Simulation summary

formula	symmetry	functional	result
TaBO4	I41/amd	first-order quasi-harmonic phonons in HSE06 (with r2SCAN's k-mesh correction)	maximum linear thermal expansion coefficient over all directions at room temperature (HSE06) 3.2 10⁻⁶/K
GaSiPN4	R3	first-order quasi-harmonic phonons in HSE06 (with r2SCAN's k-mesh correction)	maximum linear thermal expansion coefficient over all directions at room temperature (HSE06) 2.0 10⁻⁶/K; magnitude of the HSE06 coefficient of thermal expansion along the axis of greatest expansion or contraction at room temperature 2 10⁻⁶/K
GaGePN4	R3	first-order quasi-harmonic phonons in HSE06 (with r2SCAN's k-mesh correction)	maximum linear thermal expansion coefficient over all directions at room temperature (HSE06) 2.1 10⁻⁶/K; magnitude of the HSE06 coefficient of thermal expansion along the axis of greatest expansion or contraction at room temperature 2.1 10⁻⁶/K
2H-CuAlO2	P63/mmc	first-order quasi-harmonic phonons in HSE06 (with r2SCAN's k-mesh correction)	maximum linear thermal expansion coefficient over all directions at room temperature (HSE06) 8.1 10⁻⁶/K